At the r²SCAN+U level, KMnF5 (Immm) shows a computed energy gap of 2.30 eV.

According to r²SCAN+rVV10, tetragonal HfCdCu2Te4 (P-42m, no. 111) has a ρ_calc of 6.61 g/cc, an energy above the convex hull of competing phases of 50 meV atom⁻¹ and an E_coh of 3.78 eV atom⁻¹.

According to r²SCAN+rVV10, K3In7Cl10 (P1) has a ρ_calc of 3.32 g/cc and an E_coh of 3.05 eV atom⁻¹.

According to r²SCAN, Zr2CN (P4/mmm) (no spin) has a volume per atom of 12.6 Å^3/atom.

At the r²SCAN level, TaBS4 (I41/amd) shows a ρ_calc of 5.10 g/cc, an energy above the convex hull of competing phases of 135 meV atom⁻¹ and an E_coh of 5.02 eV atom⁻¹.

According to r²SCAN, trigonal IrAlBiO6 (P312, no. 149) has a total magnetic moment per atom of 0.00 Bohr magnetons per atom.

According to r²SCAN, MgCr4VS8 (P2/m) has a ΔHf of -1.18 eV atom⁻¹.

According to r²SCAN, Ac3Pt5Si (P-62m) has a ΔHf of -1.18 eV atom⁻¹.

At the r²SCAN level, TaWB2 (P63/mmc) shows a total magnetic moment per atom of 0.00 Bohr magnetons per atom.

At the r²SCAN level, AcAsOSe2 (P21/m) shows a ΔHf of -1.74 eV atom⁻¹.

At the r²SCAN level, alpha-FeSO4 (Cmcm) shows a ΔHf of -1.47 eV atom⁻¹. In experiments on it, the formation enthalpy is -928.85 kJ/mol (298 K).

At the r²SCAN+rVV10 level, cubic ArFe2F6 (Fd-3m, no. 227) shows a ρ_calc of 3.22 g/cc, an energy above the convex hull of competing phases of 27 meV atom⁻¹ and an E_coh of 4.02 eV atom⁻¹.

At the GGA-PBEsol level, orthorhombic Pt2PaLu (Amm2, no. 38) shows a ΔHf of -1.09 eV atom⁻¹.

According to LAK, orthorhombic VCu2RbS4 (Ama2, no. 40) has a computed LAK direct–fundamental gap difference of 0.12 eV.

According to r²SCAN, tetragonal ZrO2 (I4/m, no. 87) has a ΔHf of -3.59 eV atom⁻¹. Measurements on ZrO2 (phase not stated) find a formation enthalpy of -258.2 kcal/mol (298 K).

At the r²SCAN level, tetragonal Re2UTh2 (P4/mbm, no. 127) shows a total magnetic moment per atom of 0.00 Bohr magnetons per atom.

At the r²SCAN level, cubic ZnCo3C (Pm-3m, no. 221) shows a saturation magnetic polarisation Js of 0.00 T and an energy of the lowest non-ferromagnetic order relative to the ferromagnetic state of -10.2 meV per magnetic atom.

At the GGA-PBE level, scheelite-type VErO4 shows a ΔHf of -3.00 eV atom⁻¹.

According to r²SCAN, rhombohedral Zn2Co15Th2 (R-3m, no. 166) has a ΔHf of -0.06 eV atom⁻¹.

At the GGA-PBE level, tetragonal perovskite TiPbO3 shows a ρ_calc of 7.14 g/cc, an energy above the convex hull of competing phases of -27 meV atom⁻¹ and an E_coh of 5.83 eV atom⁻¹. As measured, TiPbO3 (P4mm) has a density of 7.9 g/cm³ (single crystal).

At the PBEsol+DMFT at 600 K level, orthorhombic MnYO3 (Pnma, no. 62) shows a magnetic-ion contribution to the states at the poorer edge of the DMFT gap (0 if there is no gap or a wide band sets it) of 67 % and a mean long-time local moment on manganese in dynamical mean-field theory of 3.9 Bohr magnetons.

According to HSEsol, KLaS2 (R-3m) has a total magnetic moment per atom of 0.00 Bohr magnetons per atom.

According to r²SCAN, monoclinic Ni3WP2 (P21/m, no. 11) has a total magnetic moment per atom of 0.00 Bohr magnetons per atom.

At the r²SCAN level, triclinic PdSrB2O5 (P1, no. 1) shows a computed minimum direct energy gap of 2.35 eV.

According to r²SCAN, tetragonal ZnNb (P4/mmm, no. 123) has a ΔHf of -0.12 eV atom⁻¹.

According to the RPA on formation and cohesion (on PBEsol's orbitals), tetragonal Sn2Hg2Ba (I4/mmm, no. 139) has a cohesive energy in the random-phase approximation of 2.19 eV atom⁻¹.

At the HSE06+D3 level, monoclinic CO2BrCl (P21, no. 4) shows a volume per atom of 22.8 Å^3/atom.

At the HSE level, cubic Co3O4 (Fd-3m, no. 227) shows a computed minimum direct energy gap of 3.42 eV.

At the diffusion Monte Carlo on cohesion (with LDA's fixed nodes) level, trigonal ZrCaTeO6 (P321, no. 150) shows a DMC cohesive energy of 5.35 eV atom⁻¹.

According to GGA-PBEsol, tetragonal CuMnAs (P4/nmm, no. 129) (compare: mixture) has a V_PBEsol of 13.48 Å^3/atom, a formation energy calculated with the PBEsol functional of -0.027 eV atom⁻¹ and a maximum local magnetic moment (PBEsol) of 2.92 Bohr magnetons.

According to r²SCAN, hexagonal Al3BC (P63/mmc, no. 194) has a ΔHf of -0.19 eV atom⁻¹.

According to GGA-PBE, orthorhombic Mn2CrC2 (Pnma, no. 62) has a ρ_calc of 7.26 g/cc, an energy above the convex hull of competing phases of 25 meV atom⁻¹, an E_coh of 5.59 eV atom⁻¹ and a Fermi-level density of states of 0.63 per eV per atom.